Calculated properties

GW (G₀W₀@PBE) run on zinc blende aluminium phosphide, +3% biaxial strain in the (001) plane finished: calculated smallest direct gap = 3.750 eV; vs experiment: unstrained AlP (zincblende, F-43m): smallest direct gap = 3.62 eV (300 K, excitonic gap, photoluminescence)
HSE06@PBE run on zinc blende gallium(III) phosphide finished: calculated smallest direct gap = 2.784 eV; vs experiment: smallest direct gap = 2.9 eV